(0001) LaF3, ligand transfer F* + TiCl4 → Cl* + TiFCl3, which hands Cl to a top La atom (originally bonded to 9 F; already with 2 Cl in place of as many F), surface area of 1.33 nm² per cell by RPBE//r2SCAN+rVV10 (remark: r2SCAN+rVV10 missed its lab check on barriers; a higher saddle may lie on the way; other bonds change too) => activation barrier (from the adsorbed state) -0.15 eV, transition-state energy (relative to the separated reactants) 0.14 eV, reverse barrier (from the adsorbed products) 0.13 eV, overall barrier (largest rise from any state to a later one, desorption included) 0.29 eV
amorphous In-Ga-Zn oxide (In:Ga:Zn = 3:2:1), O atom (neighbours In at 2.11 Å (which has 5 O), In at 2.15 Å (6 O), In at 2.22 Å (6 O), In at 2.40 Å (6 O)), defect-free, quenched sample 7, 1 eV broadening, energy scale calibrated to ZnO's measured peak by LAK with a full core hole on r2SCAN geometries (remark: not checked against measurements; a learned potential made the glass) => peak cross-section of the O K-edge absorption (1st of 3 peaks) 1.01 Mb, peak cross-section of the O K-edge absorption (2nd of 3 peaks) 0.81 Mb, peak cross-section of the O K-edge absorption (3rd of 3 peaks) 0.38 Mb
the reaction Ni(CH2CHCH2)(Cp)* → Ni(CH2CHCH)(Cp)* + H* on Al/Ni-terminated NiAl(110) precovered with 4.3 C2H5 per nm², 0.94 nm² cell by rev-vdW-DF2 (remark: the layer rearranges into a higher form than its reference, and a lower one may exist) => C-H distance in the transition state (breaking bond) 1.71 Å, magnitude of the transition state's imaginary frequency (rigid slab) 772 cm-1, net Bader charge on the adsorbate in the transition state -0.46 e, zero-point correction to the forward barrier -0.18 eV
magnesium oxide MgO (Fm-3m), Sc-F pair (Sc_Mg–F_O), charge +1, spin 1/2, about C2v symmetry, nucleus: O with 5 Mg at 2.04 to 2.13 Å and 1 Sc at 2.20 Å, 2.2 Å from the atom with the most spin, mean of 2 alike by DFT-HSE06 => principal ¹⁷O hyperfine value (smallest in size) 4.82 MHz, principal ¹⁷O hyperfine value (middle in size) 5.39 MHz, principal ¹⁷O hyperfine value (largest in size) -9.23 MHz, core-polarization part of the isotropic ¹⁷O hyperfine coupling 2.44 MHz
hydroxylated α-Al2O3(0001), with 15.3 bridging OH per nm², N atom (bonded to 2 C and Ga; accepting an H bond from O; one of 3 alike) of intact adsorbed Ga(NMe2)3, coverage 0.73 per nm² by r2SCAN+rVV10 => shortest bond length N-C 1.45 Å, longest bond length N-C 1.46 Å, bond length N-Ga 1.91 Å, hydrogen-bond length from H to its acceptor (accepted from O) 1.66 Å, height above the adsorbate-free surface's top heavy atom 2.5 Å
bare Ir(111), band of the rock of CH3 bonded to C (the 3rd highest in wavenumber of 3 such; 4 modes per cell) at the reacting site before the step ZnEt* → Zn* + Et* (earlier: ZnEt2 dissociates at its bond to Et), 1.0 nm² cell by DFT-PBEsol (remark: such values missed their lab check in r2SCAN+rVV10) => harmonic wavenumber (intensity-weighted mean) 898 cm-1
interstitial F in amorphous In-Ga-Zn-O with an In:Ga:Zn atomic ratio of 1:1:2, average over sites by HSE06 + transition-state theory with r2SCAN prefactors (remark: a learned potential made the glass; not checked against measurements; a lower hop is often missed; one hop doesn't show how mobile it is) => log10 of the lowest-barrier hop's rate per second (charge -1, F moves to another place, at 100 °C) -2.1, log10 of the lowest-barrier hop's rate per second (charge -1, F moves to another place, at 250 °C) 2.2, log10 of the lowest-barrier hop's rate per second (charge -1, F moves to another place, at 400 °C) 4.5
acid attack by aqueous H3O⁺ on the silicon nitride model cluster SiF3-NHSiH3 with hydrolysis of its Si–N bond, no extra explicit waters, [etchant] = 1 mol/L, by an associative mechanism by r2SCAN-D4/SMD//B3LYP-D4 (remark: this method missed its lab check; with so few waters the separated reactants lie too high, so the etchant seems too reactive) => Gibbs energy of the reactant complex relative to the separated reactants (25 °C) 13.7 kJ/mol, Gibbs energy of the first transition state relative to the separated reactants (Si-O forms, 25 °C) 22.9 kJ/mol, Gibbs energy of the intermediate relative to the separated reactants (adduct, 25 °C) -17.9 kJ/mol, Gibbs energy of the second transition state relative to the separated reactants (Si-N breaks and H transfer, 25 °C) 71.8 kJ/mol, Gibbs energy of the product complex relative to the separated reactants (25 °C) -81.7 kJ/mol